PBEsol gives calcite-type FeCO3 (under biaxial strain of -1% in the (11-20) plane) a density of electronic states g(E) within roughly 0.2 eV on either side of the Fermi level of 0.875 states/eV per atom, a spin polarisation near the Fermi level of -100 %, a maximum site-projected spin moment of 3.358 μB, a strain energy of 0.974 meV/atom and a half-trace of the in-plane stress tensor (compression negative) of -1.772 GPa. Measurements on unstrained FeCO3 (calcite type, R-3c) find an ordered moment of 5 μB (for Fe, neutron diffraction). WC predicts that cubic SbO2 (space group Fm-3m) has a density of electronic states g(E) within roughly 0.2 eV on either side of the Fermi level of 0.481 states/eV per atom and a mean Fermi velocity ⟨vF⟩ of 3.792 10⁵ m/s. PBE predicts that Cd2ReC2 (space group Imm2) has a density of electronic states g(E) within roughly 0.2 eV on either side of the Fermi level of 0.386 states/eV per atom. LDA predicts that NiAs-type MoN has a density of electronic states g(E) within roughly 0.2 eV on either side of the Fermi level of 0.465 states/eV per atom and a mean Fermi velocity ⟨vF⟩ of 7.099 10⁵ m/s. PBE+D3(BJ) predicts that monoclinic Bi2Sb2SeTe5 (space group Cm) (remark: doubtful) has a density of electronic states g(E) within roughly 0.2 eV on either side of the Fermi level of 0.055 states/eV per atom. PBE predicts that orthorhombic RuVO4 (space group Cmmm) (keeping the NbRuO4 lattice) has a density of electronic states g(E) within roughly 0.2 eV on either side of the Fermi level of 0.962 states/eV per atom and a maximum site-projected spin moment of 0.002 μB. r2SCAN gives orthorhombic PtPdGeSi (space group Pmn2_1) a density of electronic states g(E) within roughly 0.2 eV on either side of the Fermi level of 0.249 states/eV per atom. PBE gives CuAl (space group Pm-3m) (on the lattice of NiAl) a density of electronic states g(E) within roughly 0.2 eV on either side of the Fermi level of 0.290 states/eV per atom, a mean Fermi velocity ⟨vF⟩ of 8.807 10⁵ m/s, a C11 of 171.2 GPa, a C12 of 183.6 GPa and a C44 of 79.84 GPa. PBEsol predicts that orthorhombic Mo3NbTi2 (space group Cmmm) (under biaxial strain of +1.2% in the (001) plane) has a density of electronic states g(E) within roughly 0.2 eV on either side of the Fermi level of 1.034 states/eV per atom, a strain energy of 3.175 meV/atom and a half-trace of the in-plane stress tensor (compression negative) of 2.938 GPa. PBE predicts that B2 ZnAu has a density of electronic states g(E) within roughly 0.2 eV on either side of the Fermi level of 0.239 states/eV per atom and a mean Fermi velocity ⟨vF⟩ of 14.73 10⁵ m/s. PBE+D3(BJ) predicts that Zr2S3Se (space group R3m) (remark: doubtful) has a density of electronic states g(E) within roughly 0.2 eV on either side of the Fermi level of 0.190 states/eV per atom. PBEsol gives orthorhombic Cr2ZrHfN4 (space group Pmm2) a density of electronic states g(E) within roughly 0.2 eV on either side of the Fermi level of 0.542 states/eV per atom, a spin polarisation near the Fermi level of 31.17 % and a maximum site-projected spin moment of 1.697 μB. PBE+rVV10L gives orthorhombic NiGe (space group Pnma) a density of electronic states g(E) within roughly 0.2 eV on either side of the Fermi level of 0.292 states/eV per atom. PBE+D3(BJ) gives tetragonal Cu2Mg (space group I4/mmm) (uniaxial strain ∥ [100]: +1.5%) a density of electronic states g(E) within roughly 0.2 eV on either side of the Fermi level of 0.307 states/eV per atom, a mean Fermi velocity ⟨vF⟩ of 10.68 10⁵ m/s and a uniaxial normal stress (compression negative) of -0.393 GPa. optB88-vdW predicts that orthorhombic PtTiSi2 (space group Pmn2_1) (under biaxial strain of -0.75% in the (001) plane) has a density of electronic states g(E) within roughly 0.2 eV on either side of the Fermi level of 0.425 states/eV per atom. r2SCAN+rVV10 gives trigonal TaZrSe4 (space group P-3m1) a density of electronic states g(E) within roughly 0.2 eV on either side of the Fermi level of 0.405 states/eV per atom.